First-principles data

r²SCAN run on model 3 of the SiO2/Si(001) interface, Si dangling bond (backed by three Si, a centre of the Pb family) with added NH2 near the interface, 0.9 Å into the Si from interface 1 (remark: one site in one model; the site was built around H, so may be tight; a lower structure may be missing; not checked against measurements) finished: binding energy with respect to a gas-phase NH2 radical, positive when bound, with charge q = 0 before and after = 3.71 eV, binding energy (positive if bound) relative to a free NH2 radical (Fermi level at the VBM of Si) = 3.71 eV, binding energy (positive if bound) relative to a free NH2 radical (Fermi level at mid-gap of Si) = 3.71 eV, binding energy (positive if bound) relative to a free NH2 radical (Fermi level at the CBM of Si) = 3.55 eV
HISS run on Si4O5N2/Si(001), Si dangling bond (backed by three Si, a model of the Pb1 centre) with added NH2 near the interface, 1.1 Å into the Si from interface 2 (remark: one site in one model; the site was built around H, so may be tight; a lower structure may be missing; not checked against measurements) finished: binding energy with respect to a gas-phase NH2 radical, positive when bound, with charge q = 0 before and after = 2.99 eV, binding energy (positive if bound) relative to a free NH2 radical (Fermi level at the VBM of Si) = 2.77 eV, binding energy (positive if bound) relative to a free NH2 radical (Fermi level at mid-gap of Si) = 2.99 eV, binding energy (positive if bound) relative to a free NH2 radical (Fermi level at the CBM of Si) = 2.99 eV